First-principles data

Ga2InAsSb2 (P3m1, trigonal), -4.5% biaxial strain in (10-10), no Poisson relaxation | r2SCAN | ⟨d_NN⟩: 2.538 Å | shortest Ga nearest-neighbour distance: 2.503 Å | distance from Ga to its farthest first-shell neighbor: 2.593 Å
alpha-ditantalum carbide, +1.2% shear, axes [11-20] and [1-100] | r2SCAN | ⟨d_NN⟩: 2.182 Å | shortest C nearest-neighbour distance: 2.182 Å | distance from C to its farthest first-shell neighbor: 2.197 Å
Ga2InAgLa (Imm2, orthorhombic) | r2SCAN (remark: doubtful: two programs disagree under PBEsol) | ⟨d_NN⟩: 2.741 Å | c-axis lattice parameter: 11.50 Å
CdInSbSe (R3m), on the lattice of CdGaSbSe | HSE06 | ⟨d_NN⟩: 2.623 Å | avg. NN distance at the In site (4 neighbors): 2.662 Å